{"compound": "silicon carbide", "space_group": "F-43m", "system": "Ta_Si substitutional defect at a 90° Shockley partial with C core, Burgers vector 1/6⟨112⟩, line along ⟨110⟩, glide plane (111), core structure: glide set, with the double-period reconstruction, one defect per 12.3 Å of line", "method": "HSE06 on r²SCAN geometries", "remark": "the same calculation in r2SCAN missed its lab check in Si", "binding energy to the dislocation (positive if they attract, charge +1) [eV]": 0.96}
{"compound": "silicon", "space_group": "Fd-3m", "system": "Ga substituting for Si at an undissociated 60° dislocation, Burgers vector 1/2⟨110⟩, line along ⟨110⟩, glide plane (111), core structure: glide set, with a 5/7 ring and its core atoms paired along the line, one defect per 15.4 Å of line", "method": "dielectric-dependent r²SCAN hybrid on r²SCAN geometries", "remark": "the same calculation in r2SCAN missed its lab check", "binding energy to the dislocation (positive if they attract, charge -1) [eV]": 0.63}